DFT results

Calculations on a neutral N vacancy (site 2 of 2) in In4N2PAs in P3m1 (32-atom cell, from the pure elements) with HSE06 hybrid DFT (remark: doubtful: it includes the strain energy of another functional's geometry) yield a defect formation energy of 0.6 eV. With HLE16, we obtain for the (001) surface of Tl2ZnF4 in I4/mmm (13.8 Å film) a calculated Eg (direct) of 5.856 eV.